DFT-PBE predicts that AuAgK₄P₂ [C2/m] (ordered C2/m structure with 33% unlike-atom pairs) (remark: doubtful: it includes the strain energy of another functional's geometry) has an energy per atom referenced to the C2/m-ordered phase with 100% unlike pairs of 1.022 meV per atom.